## an extra K atom in amorphous HfSiO4, charge +1, Fermi level at mid-gap, mean over cells' lowest sites
PBEsol on r2SCAN geometries results
remark: not checked against measurements; a learned potential made the glass; the glass settled further in some cells
solution energy (against bulk K): -2.81 eV
solution energy (against a free K atom): -3.74 eV

## non-crystalline In–Ga–Zn oxide with [In]:[Ga]:[Zn] = 2:1:2, O atom (of those within 4 Å) whose 1s level changes most at interstitial H (charge -1)
HSE06 ΔSCF on r2SCAN geometries results
remark: not checked against measurements; a learned potential made the glass; without the cell's charged background, about 0.2 eV higher per unit of positive charge; some sites aren't minima in HSE06; some sites include a lasting rearrangement of the glass; most sites probably have a lower form
core-level O 1s binding-energy shift (relative to its element's mean in the defect-free film, mean over 28 sites): -0.42 eV
core-level O 1s binding-energy shift (relative to its element's mean in the defect-free film, lowest of 28 sites): -0.88 eV
core-level O 1s binding-energy shift (relative to its element's mean in the defect-free film, highest of 28 sites): 0.89 eV
core-level O 1s binding-energy shift (relative to its element's mean in the defect-free film, mean over the 3 sites where it's bonded to 2 In and 2 Zn): -0.44 eV
core-level O 1s binding-energy shift (relative to its element's mean in the defect-free film, mean over the 4 sites where it's bonded to 3 In): -0.69 eV
core-level O 1s binding-energy shift (relative to its element's mean in the defect-free film, mean over the 5 sites where it's bonded to 1 In, 1 Ga and 1 Zn): -0.80 eV

## sublimation Cu2(C6H6F9O3P)4(O2CCF3)2(s) → Cu2(C6H6F9O3P)4(O2CCF3)2(g) (C6H6F9O3P has SMILES FC(F)(F)COP(OCC(F)(F)F)OCC(F)(F)F), molecular crystal, space group P21/c, 2 formula units per primitive cell, an ordered model of a disordered crystal
r2SCAN+rVV10//rev-vdW-DF2 results
remark: the same calculation in rev-vdW-DF2 missed its lab check on differences between like compounds
static sublimation energy (no vibrations): 279.9 kJ/mol
sublimation enthalpy at 298 K: 274.1 kJ/mol

## zircon-type HfSiO4, yttrium replacing hafnium paired with phosphorus replacing silicon, charge -1, spin 1/2, about C1 symmetry, nucleus: P with 4 O at 1.58 to 1.68 Å, part of the defect and with the most spin
DD-PBE0 on HSE06 geometries results
remark: this charge is never the stable one; the isotropic part lacks core polarization
isotropic ³¹P hyperfine coupling a: 2868 MHz
axial ³¹P hyperfine coupling b (A∥ = a + 2b): 136 MHz

## H_i near the SiO2/Si0.75Ge0.25(110) interface, Si0.75Ge0.25 strained to Si, 9.4 Å into the Si0.75Ge0.25 from interface 2, bonded to 1 Ge + 1 Si at charge +1, bonded to 1 Si at charge -1
HSE06 results
remark: one site in one model; includes a wider rearrangement of the stack; its depth differs with its charge; this method missed its lab check
effective correlation energy U (charge 0): -0.41 eV

## amorphous Al2O3/amorphous In3GaZn2O8 heterostructure, Al atom (bonded to 3 O at 1.72 to 1.80 Å and 1 Al at 2.75 Å; 1.6 Å from the defect's centre; 0.4 Å into the amorphous Al2O3 from the interface) at an O vacancy (charge 0; 1.2 Å into the amorphous Al2O3 from the interface) in a stack
PBEsol ΔSCF on HSE06 geometries results
remark: atoms' shifts narrowly missed their lab check; one small model of the interface; the frozen core made Al's shifts 12% off in test molecules
core-level Al 2p binding-energy shift (relative to the same atom without the defect): -0.44 eV
initial-state part of the Al 2p shift (relative to the same atom without the defect): 0.09 eV
final-state (screening) part of the Al 2p shift (relative to the same atom without the defect): -0.53 eV

## bare Re(0001) surface, ordered monolayer of the carboxylic acid C19H38O2 (R-COOH → RCOO* + ½ H2, R = octadecyl), 3.81 molecules per nm², 1 per cell
optB88-vdW on rev-vdW-DF2 geometries results
remark: not checked against measurements
reaction energy per molecule (from the uncoated surface and the gas, negative if favourable): -3.58 eV

## Ti at the CSL interface of Rh(111) with two graphene layers, one solute atom per 0.81 nm², matched at 13:16 surface cells, rotated by 13.9°, graphene strained by -1.6% and -1.6%
r2SCAN+rVV10 results
remark: not checked against measurements; an idealized interface, with no sites tried inside the graphene; the host has moments that may be an artifact
free-surface segregation energy from a substitutional site in bulk Rh (negative if bound) (solute on the Rh fracture surface): -0.45 eV

## SiC (space group P63mc), Si recoil, 4H polytype, on one of the polytype's inequivalent sites, bonded to 4 C, 192-atom cell at 0 K, kicked about 3° off [11-20], 37° from pointing at a bonded neighbour, on a line that passes 0.2 Å from the Si atom 3.1 Å ahead, one trajectory after a recoil of 56.3 eV
r2SCAN molecular dynamics results
kinetic energy of the struck atom (at 415.22 fs): 0.04 eV
kinetic energy of the struck atom (at 618.98 fs): 0.37 eV

## oxygen vacancy near the SiO2/Ge(001) interface, 2.8 Å into the amorphous SiO2 from interface 2, at a site bonded to 2 Si, Fermi level at the VBM of Ge, against O2 molecules
HISS results
remark: one site in one model; not checked against measurements
formation energy (charge +1): 7.45 eV
formation energy (charge 0): 5.80 eV

## α-GaN, sulfur replacing nitrogen paired with fluorine replacing nitrogen, net spin 1 μB at charge +2 and 0 μB at charge +1
HSE06 + one-dimensional multiphonon theory results
remark: one charge is never the lowest (negative U); the pair isn't bound at some charges; such values missed their lab check badly, and real capture can be far faster
direct multiphonon capture cross-section at 300 K (hole capture at charge +1): 2.7e-18 cm²
direct multiphonon capture cross-section at 150 K (hole capture at charge +1): 3e-19 cm²
direct multiphonon capture cross-section at 450 K (hole capture at charge +1): 8.8e-18 cm²
direct multiphonon capture coefficient at 300 K (hole capture at charge +1): 2.7e-11 cm³/s
activation energy of the capture cross-section near 300 K (hole capture at charge +1): 0.08 eV

## bare a-InGaZnO4, Cl atom (bonded to Ta, and to Zn of the surface) of intact adsorbed TaCl5, coverage 0.86 per nm²
HSE06 ΔSCF on r2SCAN+rVV10 geometries results
remark: not checked against measurements; one small patch, and a learned potential made the glass; partly dissociated, with a bond stretched by over 18%; a bond of the surface opens
core-level Cl 2p3/2 binding-energy shift (relative to Cl bonded to Ta in gaseous TaCl5, a mean over 5 such atoms): -0.92 eV

## AlF3, F recoil, α-AlF3 structure, bonded to 2 Al, 176-atom cell at 0 K, kicked along [-0.74 -0.26 1 0.58], 97° from pointing at a bonded neighbour, on a line that passes 0.1 Å from the F atom 2.9 Å ahead, one trajectory after a recoil of 24.8 eV
PBEsol on r2SCAN geometries results
remark: not checked against measurements
potential energy over the perfect crystal's (at the trajectory's highest frame): 15.32 eV

## surface step Ni(CH2CHCH2)2(ads) → Ni(CH2CHCH2)(ads) + CH2CHCH2(ads) on Ni/Si-terminated NiSi(111) with a preadsorbed CH2CHCH2 coverage of 1.7 nm⁻², 1.16 nm² cell
harmonic transition-state theory on optB88-vdW//rev-vdW-DF2 results
remark: the same calculation in rev-vdW-DF2 missed its lab check on clean surfaces' barriers; the layer rearranges into a higher form than its reference, and a lower one may exist; may be too fast, as any rise to the separated fragments isn't counted
log10 of the forward rate constant in s⁻¹ (200 °C): 11.7
log10 of the forward rate constant in s⁻¹ (300 °C): 12.0
log10 of the forward rate constant in s⁻¹ (400 °C): 12.2
log10 of the reaction probability per collision from the gas (300 °C, if the layer doesn't block it): 0.0

## α-cristobalite SiO2(101) with 4.9 single silanols per nm², etch step (*O)SiF(CH3)2 + H2O(g) → *OH + SiF(CH3)2(OH)(g) (H2O breaking the last Si-O back bond), 1.63 nm² cell
rev-vdW-DF2//r2SCAN+rVV10 results
remark: r2SCAN+rVV10 missed its lab check on barriers
activation barrier (from the adsorbed state): 1.45 eV
transition-state energy (relative to the separated reactants): 0.82 eV
reverse barrier (from the adsorbed products): 1.17 eV

## reaction Hf(NH2)CpCl* → Hf(NH2)Cl* + (Cp)* on Hf/N-terminated HfN(100)
r2SCAN+rVV10//rev-vdW-DF2 results
remark: the same calculation in rev-vdW-DF2 missed its lab check; a much lower path may exist
activation barrier from the adsorbed reactant: 1.36 eV